Simulation summary

Cd2Si2As3P (No. 5) by DFT-r2SCAN => high-frequency dielectric constant ε_∞ 10.89, lowest optical phonon frequency at Γ 55 cm^-1, maximum zone-center phonon frequency with LO-TO splitting 467 cm^-1, Pekar factor 1/ε_∞ − 1/ε_0 0.0172
HfSnS3 (No. 62) by HSE06+D3 => high-frequency dielectric constant ε_∞ 8.25, lowest optical phonon frequency at Γ 33 cm^-1, maximum zone-center phonon frequency with LO-TO splitting 350 cm^-1
SrCu2Sn2Te4 (No. 8) by DFT-r2SCAN => high-frequency dielectric constant ε_∞ 19.20
HgTiMoO6 (No. 60) by r2SCANh => high-frequency dielectric constant ε_∞ 5.71, lowest optical phonon frequency at Γ 19 cm^-1, maximum zone-center phonon frequency with LO-TO splitting 892 cm^-1
SrMn(CO3)2 (No. 167) by HSE06, on the structure from r2SCAN+U => high-frequency dielectric constant ε_∞ 2.73
Mg4Nb2WO12 (R-3) by DFT-r2SCAN => high-frequency dielectric constant ε_∞ 4.66, lowest optical phonon frequency at Γ 144 cm^-1, maximum zone-center phonon frequency with LO-TO splitting 868 cm^-1
BaBiO2I (No. 62) by HSE06+D3 => high-frequency dielectric constant ε_∞ 4.57, lowest optical phonon frequency at Γ 32 cm^-1, maximum zone-center phonon frequency with LO-TO splitting 596 cm^-1
BaCdSiS4 (No. 40) by DFT-r2SCAN => high-frequency dielectric constant ε_∞ 4.60
Cu2AlO3 (No. 59) by HSE06, on the structure from r2SCAN+U+rVV10 => high-frequency dielectric constant ε_∞ 6.99
metaboric acid (No. 33) by DFT-r2SCAN => high-frequency dielectric constant ε_∞ 2.75, lowest optical phonon frequency at Γ 197 cm^-1, maximum zone-center phonon frequency with LO-TO splitting 3550 cm^-1
rock-salt calcium monotelluride by r2SCANh => high-frequency dielectric constant ε_∞ 5.64, lowest optical phonon frequency at Γ 157 cm^-1, maximum zone-center phonon frequency with LO-TO splitting 222 cm^-1
Li7Nb7WO24 (No. 146) by r2SCANh => high-frequency dielectric constant ε_∞ 3.94, lowest optical phonon frequency at Γ 66 cm^-1, maximum zone-center phonon frequency with LO-TO splitting 879 cm^-1
Rb2ZrAs2 (No. 132) by DFT-r2SCAN => high-frequency dielectric constant ε_∞ 6.27
NiTa2O6 (P42/mnm) by HSE06, on the structure from r2SCAN+U => high-frequency dielectric constant ε_∞ 4.81
Cd3Ga2Ti3O12 (No. 1) by r2SCANh => high-frequency dielectric constant ε_∞ 5.13, lowest optical phonon frequency at Γ 79 cm^-1, maximum zone-center phonon frequency with LO-TO splitting 814 cm^-1
Li3Ta3OS2F12 (No. 9) by r2SCANh => high-frequency dielectric constant ε_∞ 2.51, lowest optical phonon frequency at Γ 24 cm^-1, maximum zone-center phonon frequency with LO-TO splitting 957 cm^-1
ordered Sn0.25Ge0.75Se (No. 146) by B3LYP => high-frequency dielectric constant ε_∞ 8.71, lowest optical phonon frequency at Γ 43 cm^-1, maximum zone-center phonon frequency with LO-TO splitting 214 cm^-1
Hf3CO4 (No. 63) by DFT-r2SCAN => high-frequency dielectric constant ε_∞ 5.35, lowest optical phonon frequency at Γ 86 cm^-1, maximum zone-center phonon frequency with LO-TO splitting 830 cm^-1
ordered Sr0.75Ca0.25O (No. 221) by DFT-r2SCAN => high-frequency dielectric constant ε_∞ 3.53, lowest optical phonon frequency at Γ 87 cm^-1, maximum zone-center phonon frequency with LO-TO splitting 495 cm^-1, mean wavenumber of the polar vibrational modes 96 cm^-1
NaThAgAs2 (No. 164) by HSEsol => high-frequency dielectric constant ε_∞ 11.28, lowest optical phonon frequency at Γ 26 cm^-1, maximum zone-center phonon frequency with LO-TO splitting 218 cm^-1
VWSe2S2 (No. 187) by HSE06, on the structure from r2SCAN+U+rVV10 => high-frequency dielectric constant ε_∞ 13.14
K2Cd6Te7 (No. 102) by DFT-r2SCAN => high-frequency dielectric constant ε_∞ 6.39
NiWO(PO4)2 (No. 62) by HSE06, on the structure from r2SCAN+U => high-frequency dielectric constant ε_∞ 3.16
disodium disilicate (No. 4) by DFT-r2SCAN => high-frequency dielectric constant ε_∞ 2.30, min. optical phonon freq. 102 cm^-1, maximum zone-center phonon frequency with LO-TO splitting 1174 cm^-1, Pekar factor 1/ε_∞ − 1/ε_0 0.235
orthorhombic strontium hafnium oxide (No. 62) by DFT-r2SCAN => high-frequency dielectric constant ε_∞ 4.08, lowest optical phonon frequency at Γ 88 cm^-1, maximum zone-center phonon frequency with LO-TO splitting 814 cm^-1, mean wavenumber of the polar vibrational modes 169 cm^-1, lowest principal value of static ε_r 27.0
SrZn2O3 (No. 44) by DFT-r2SCAN => high-frequency dielectric constant ε_∞ 3.94, lowest optical phonon frequency at Γ 96 cm^-1, maximum zone-center phonon frequency with LO-TO splitting 685 cm^-1, mean wavenumber of the polar vibrational modes 272 cm^-1
ordered Hf0.5Ti0.5O2 (No. 14) by DFT-r2SCAN => high-frequency dielectric constant ε_∞ 5.22, lowest optical phonon frequency at Γ 100 cm^-1, maximum zone-center phonon frequency with LO-TO splitting 866 cm^-1, mean wavenumber of the polar vibrational modes 227 cm^-1, lowest principal value of static ε_r 17.3
Ag2AlBO4 (No. 82) by B3LYP => high-frequency dielectric constant ε_∞ 3.82, lowest optical phonon frequency at Γ 83 cm^-1, maximum zone-center phonon frequency with LO-TO splitting 977 cm^-1
MgWO4 (C2/m) by r2SCANh => high-frequency dielectric constant ε_∞ 3.29, lowest optical phonon frequency at Γ 64 cm^-1, maximum zone-center phonon frequency with LO-TO splitting 1066 cm^-1
HfO2 (C2/m) by DFT-r2SCAN => high-frequency dielectric constant ε_∞ 4.18, lowest optical phonon frequency at Γ 67 cm^-1, maximum zone-center phonon frequency with LO-TO splitting 794 cm^-1; vs measured: HfO2 (phase not stated): electronic permittivity 4 (from refractive index squared)
lutetium(III) phosphate (No. 180) by DFT-r2SCAN => high-frequency dielectric constant ε_∞ 2.81, lowest optical phonon frequency at Γ 41 cm^-1, maximum zone-center phonon frequency with LO-TO splitting 1185 cm^-1
sodium metathioantimonite (No. 166) by DFT-r2SCAN => high-frequency dielectric constant ε_∞ 8.73, lowest optical phonon frequency at Γ 18 cm^-1, maximum zone-center phonon frequency with LO-TO splitting 287 cm^-1, mean wavenumber of the polar vibrational modes 18 cm^-1